{"compound": "Fe5Si7", "space_group": "I4mm", "method": "DFT-PBEsol", "density of states within about 0.4 eV of the Fermi level [states/eV per atom]": 0.817, "spin polarisation near the Fermi level [%]": -17.19, "largest spin moment on one atom [μB]": 0.404}
{"compound": "Pd₈AuGe₂", "space_group": "C2/m, No. 12", "method": "SG4", "density of states within about 0.4 eV of the Fermi level [states/eV per atom]": 0.497}